Calculated properties

[PBE+D3(BJ)] LiZn (space group Pm-3m), (110) surface, 4.3 Å film (remark: doubtful: it includes the strain energy of another functional's geometry): surface energy per unit area = 1.0 J m-2
[GGA-PBEsol] barium hafnium sulfide (BaHfS3) (space group P3m1), (11-20) face, 8.9 Å thick: surface energy per unit area = 0.2 J m-2